formula & symmetry & system & theory & D(E) averaged from about 0.2 eV below to about 0.2 eV above E$_F$ [states/eV per atom] & strain energy [meV per atom] & tension-positive uniaxial stress [GPa] \\
\hline
intermetallic Ag$_8$Li & P$\bar{3}$m1 & -1.5% [0001] uniaxial strain & r2SCAN meta-GGA & 0.264 & 1.554 & -1.827 \\